Simulation summary

When the (11-20) surface of CdCuSe2 [R3m] (4.0 Å film) is calculated with MACE-MPA-0 (machine-learned potential), the surface energy γ is 0.17 J m⁻².
We ran PBE on the (11-20) surface of Ga2Al2SbAs3 [R3m] (10.4 Å film) and found that its surface energy γ is 0.54 J m⁻².